HfO$_2$–SiO$_2$–Al$_2$O$_3$–Y$_2$O$_3$ glass (39.7 mol% HfO$_2$, 32.1 mol% SiO$_2$, 14.1 mol% Al$_2$O$_3$, 14.1 mol% Y$_2$O$_3$) by r²SCAN+rVV10 (remark: a learned potential made the glass; this method failed its lab check; its conductivities tend to be low) -> κ$_{AF}$(600 K) 0.930 W/(m K)
Y$_2$O$_3$-Al$_2$O$_3$-La$_2$O$_3$ glass (molar ratio 79:16:5) by r²SCAN+rVV10 (remark: a learned potential made the glass) -> density 4.973 g/cm^3, Young's modulus 110.886 GPa, cation coordination number (mean) 5.883, avg. bond length 2.246 Å, ΔE$_{form}$ -3.727 eV per atom
Al$_{0.45}$Y$_{0.37}$Si$_{0.18}$O$_{0.95}$N$_{0.43}$ glass by r2SCAN (remark: a learned potential made the glass) -> ε$_s$ 12.065
Te$_{80}$Sb$_{20}$ glass by r²SCAN+rVV10 (remark: a learned potential made the glass) -> vibrational specific heat (harmonic, T = 500 K) 0.196 J/g·K, vibrational specific heat (harmonic, T = 600 K) 0.196 J/g·K